When an O atom (bonded to 2 Ga and 1 Zn; 3.29 Å from the defect) at an O vacancy holding one H (charge -1; as H on metal; the missing O was bonded to 2 Ga and 1 Zn; nearest metals Ga at 1.9 Å, Zn at 2.5 Å, Ga at 2.9 Å, Ga at 3.1 Å and In at 3.6 Å) in amorphous InGaZnO4 is calculated with HSE06 on r²SCAN geometries (remark: such values missed their lab check; a learned potential made the glass; metals trap two of the electrons, and in HSE06 such forms are almost never as stable as charge +1; includes a lasting rearrangement of the glass), the nuclear quadrupole coupling constant C_Q of ¹⁷O is 6.46 MHz.